Simulation summary

Task: estimate the r2SCAN result for a neutral C interstitial in Ti3HfCN3 (Amm2) (32-atom cell, from the pure elements).
Answer: defect formation energy 5.07 eV

Task: estimate the BEEF-vdW result for neutral V_N in ZnPbTi4N2 (P-6m2) (32-atom cell, from the pure elements) (remark: doubtful: it includes the strain energy of another functional's geometry).
Answer: defect formation energy 4.05 eV

Task: estimate the r2SCAN result for neutral Zn_Zr in ZrAgZn2 (P4/mmm) (32-atom cell, from the pure elements).
Answer: defect formation energy 0.71 eV

Task: estimate the PBEsol+D3 result for neutral V_Al (site 3 of 3) in Al6PAs5 (P-4m2) (48-atom cell, from the pure elements) (remark: doubtful: it includes the strain energy of another functional's geometry).
Answer: defect formation energy 3.72 eV

Q: What does SevenNet-0 (machine-learned potential) give for neutral V_Zr in MgZr2Pd9 (P4/mmm) (24-atom cell, from the pure elements)?
A: The defect formation energy is 3.74 eV.

Q: What does PBEsol give for a neutral Ca interstitial in CaMn2NAs (Cmcm) (30-atom cell, from the pure elements)?
A: The defect formation energy is 5.01 eV.

Task: estimate the r2SCAN result for a neutral C interstitial in NbMo8 (I4/mmm) (27-atom cell, Nb-rich) (remark: doubtful).
Answer: defect formation energy 1.02 eV

Task: estimate the r2SCAN result for neutral V_Ge (next to 4 Si) in GeSi2 (Fmmm) (60-atom cell, Si-rich) (remark: doubtful: this method may have relaxed the cell to another structure than the given one).
Answer: defect formation energy 3.76 eV